Computed values

Q: What does DD-PBE0 on HSE06 geometries give for the N–N complex (N_O–N_O) in rutile stannic oxide (space group No. 136) (charge +2, spin 1, about C1 symmetry, nucleus: Sn with 6 O at 2.04 to 2.07 Å, 4.58 Å from the atom with the most spin) (remark: the isotropic part lacks core polarization)?
A: The ¹¹⁹Sn isotropic hyperfine parameter is 13.8 MHz and the anisotropic part (A∥ − a)/2 of the ¹¹⁹Sn hyperfine interaction is 0.47 MHz.